Computed values

When Sr5B3O9F (space group Pnma) is calculated with r2SCAN, the elastic constant (C11) is 118 GPa, the elastic constant (C12) is 35.2 GPa, the elastic constant (C13) is 59.6 GPa, the elastic constant (C22) is 108 GPa, the elastic constant (C23) is 41.6 GPa and the elastic constant (C33) is 173 GPa. We ran r2SCAN+rVV10 on Bi3Co (space group P21/c) and found that its elastic constant (C46) is 7.0 GPa. When Pt2Sr3Si4 (space group C2/m) is calculated with r2SCAN, the elastic constant (C44) is 45.9 GPa, the elastic constant (C55) is 63.5 GPa, the elastic constant (C66) is 43.3 GPa, the elastic constant (C15) is -10.1 GPa, the elastic constant (C25) is -20.0 GPa and the elastic constant (C35) is -28.2 GPa. When HfMnMg2O6 (space group R3) is calculated with r2SCAN+U, the elastic constant (C15) is -9.7 GPa. When PtPdLa (space group Imma) is calculated with r2SCAN, the elastic constant (C11) is 196 GPa, the elastic constant (C12) is 90.7 GPa, the elastic constant (C13) is 117 GPa, the elastic constant (C22) is 213 GPa, the elastic constant (C23) is 105 GPa and the elastic constant (C33) is 178 GPa. We ran r2SCAN on RuSnCaO6 (space group P-31c) and found that its elastic constant (C11) is 232 GPa, its elastic constant (C12) is 126 GPa, its elastic constant (C13) is 65.7 GPa, its elastic constant (C33) is 98.5 GPa, its elastic constant (C44) is 47.6 GPa and its elastic constant (C15) is 14.0 GPa. We ran r2SCAN on MnSc2GeC (space group P4/mmm) and found that its elastic constant (C11) is 249 GPa, its elastic constant (C12) is 40.4 GPa, its elastic constant (C13) is 40.0 GPa, its elastic constant (C33) is 242 GPa, its elastic constant (C44) is 73.9 GPa and its elastic constant (C66) is 72.5 GPa. We ran r2SCAN on Ca3Al2Ge3 (space group Pnma) and found that its elastic constant (C44) is 55.4 GPa, its elastic constant (C55) is 38.9 GPa and its elastic constant (C66) is 50.5 GPa. We ran r2SCAN+rVV10 on ordered Hg0.75Cd0.25S (space group Pmn21) and found that its elastic constant (C11) is 81.2 GPa, its elastic constant (C12) is 55.2 GPa, its elastic constant (C13) is 47.7 GPa, its elastic constant (C22) is 81.2 GPa, its elastic constant (C23) is 47.7 GPa and its elastic constant (C33) is 92.9 GPa. We ran r2SCAN on Zn7Al5 (space group C2/m) and found that its elastic constant (C11) is 130 GPa, its elastic constant (C12) is 50.1 GPa, its elastic constant (C13) is 58.2 GPa, its elastic constant (C22) is 131 GPa, its elastic constant (C23) is 69.8 GPa and its elastic constant (C33) is 87.8 GPa. We ran r2SCAN+U on MoNbCa2O6 (space group P21/c) and found that its elastic constant (C44) is 85.2 GPa, its elastic constant (C55) is 70.9 GPa, its elastic constant (C66) is 111 GPa, its elastic constant (C15) is 4.1 GPa, its elastic constant (C25) is 10.0 GPa and its elastic constant (C35) is -20.4 GPa. When Co6ZrAs4 (space group P-6m2) is calculated with r2SCAN, the elastic constant (C11) is 296 GPa, the elastic constant (C12) is 117 GPa, the elastic constant (C13) is 105 GPa, the elastic constant (C33) is 273 GPa and the elastic constant (C44) is 67.7 GPa. When NiMgF6 (space group R-3) is calculated with r2SCAN+U, the elastic constant (C11) is 84.1 GPa, the elastic constant (C12) is -1.0 GPa, the elastic constant (C13) is 39.8 GPa, the elastic constant (C33) is 121 GPa, the elastic constant (C44) is 60.8 GPa and the elastic constant (C14) is -24.4 GPa. When C5H10N2O6 (space group P21) is calculated with r2SCAN+rVV10, the elastic constant (C46) is 3.8 GPa. We ran r2SCAN on ZnAgBaAs2 (space group I-4m2) and found that its elastic constant (C11) is 101 GPa, its elastic constant (C12) is 31.0 GPa, its elastic constant (C13) is 45.6 GPa, its elastic constant (C33) is 56.6 GPa, its elastic constant (C44) is 17.4 GPa and its elastic constant (C66) is 19.9 GPa. When KAl2(PO4)2F·4H2O (space group Pba2) is calculated with r2SCAN+rVV10, the elastic constant (C44) is 32.3 GPa, the elastic constant (C55) is 34.1 GPa and the elastic constant (C66) is 56.5 GPa. We ran r2SCAN on Pt3NiW (space group C2/c) and found that its elastic constant (C46) is -35.4 GPa. We ran r2SCAN+rVV10 on Ag2BaGeSe3S (space group P1) and found that its elastic constant (C45) is 0.9 GPa, its elastic constant (C46) is 2.4 GPa and its elastic constant (C56) is -3.4 GPa. We ran r2SCAN+U on V4SrO9 (space group P4/n) and found that its elastic constant (C11) is 195 GPa, its elastic constant (C12) is 54.5 GPa, its elastic constant (C13) is 32.4 GPa, its elastic constant (C33) is 35.9 GPa, its elastic constant (C44) is 38.4 GPa and its elastic constant (C66) is 55.3 GPa. We ran r2SCAN on Ba3Sc2Cr2As2O5 (space group I4/mmm) and found that its elastic constant (C11) is 145 GPa, its elastic constant (C12) is 75.1 GPa, its elastic constant (C13) is 62.6 GPa, its elastic constant (C33) is 98.4 GPa, its elastic constant (C44) is 56.3 GPa and its elastic constant (C66) is 71.5 GPa. When SrTi2O5 (space group C2) is calculated with r2SCAN, the elastic constant (C44) is 99.9 GPa, the elastic constant (C55) is 57.2 GPa, the elastic constant (C66) is 78.1 GPa, the elastic constant (C15) is 0.3 GPa, the elastic constant (C25) is -10.1 GPa and the elastic constant (C35) is -7.0 GPa. We ran r2SCAN on Pd3MnGe2 (space group Pnma) and found that its elastic constant (C44) is 61.0 GPa, its elastic constant (C55) is 53.6 GPa and its elastic constant (C66) is 61.2 GPa. We ran r2SCAN on GaBi25O39 (space group P1) and found that its elastic constant (C44) is 31.3 GPa, its elastic constant (C55) is 38.8 GPa, its elastic constant (C66) is 38.8 GPa, its elastic constant (C14) is 2.2 GPa, its elastic constant (C15) is 1.2 GPa and its elastic constant (C16) is 0.2 GPa. When Zn3Ni2Y2 (space group C2/m) is calculated with r2SCAN, the elastic constant (C11) is 123 GPa, the elastic constant (C12) is 77.2 GPa, the elastic constant (C13) is 63.0 GPa, the elastic constant (C22) is 150 GPa, the elastic constant (C23) is 86.3 GPa and the elastic constant (C33) is 141 GPa. When NiTb6Br10 (space group P-1) is calculated with r2SCAN+rVV10, the elastic constant (C44) is 14.3 GPa, the elastic constant (C55) is 13.2 GPa, the elastic constant (C66) is 13.7 GPa, the elastic constant (C14) is 1.0 GPa, the elastic constant (C15) is 0.7 GPa and the elastic constant (C16) is -0.7 GPa. When SrCa3Ni (space group P-1) is calculated with r2SCAN+rVV10, the elastic constant (C45) is 1.0 GPa, the elastic constant (C46) is -1.1 GPa and the elastic constant (C56) is -2.7 GPa. When Zr4CaO9 (space group C2/m) is calculated with r2SCAN, the elastic constant (C46) is -12.6 GPa. We ran r2SCAN+rVV10 on Y2LaCs3S6 (space group C2/m) and found that its elastic constant (C44) is 25.7 GPa, its elastic constant (C55) is 25.7 GPa, its elastic constant (C66) is 29.0 GPa, its elastic constant (C15) is -9.9 GPa, its elastic constant (C25) is 9.9 GPa and its elastic constant (C35) is 0.0 GPa. When C6H8N2O2 (space group P21/c) is calculated with r2SCAN+rVV10, the elastic constant (C11) is 19.7 GPa, the elastic constant (C12) is 6.9 GPa, the elastic constant (C13) is 17.0 GPa, the elastic constant (C22) is 46.4 GPa, the elastic constant (C23) is 9.2 GPa and the elastic constant (C33) is 27.3 GPa. When SnIn8Ag2 (space group P-1) is calculated with r2SCAN, the elastic constant (C24) is 2.6 GPa, the elastic constant (C25) is 0.3 GPa, the elastic constant (C26) is -2.7 GPa, the elastic constant (C34) is 0.4 GPa, the elastic constant (C35) is 0.2 GPa and the elastic constant (C36) is -0.5 GPa. We ran r2SCAN on Ba2Cd(HPO4)2(H2PO4)2 (space group P21/c) and found that its elastic constant (C46) is -3.5 GPa. We ran r2SCAN+U on MnZnTeO6 (space group P-31c) and found that its elastic constant (C11) is 329 GPa, its elastic constant (C12) is 137 GPa, its elastic constant (C13) is 79.7 GPa, its elastic constant (C33) is 186 GPa, its elastic constant (C44) is 43.9 GPa and its elastic constant (C15) is -16.0 GPa.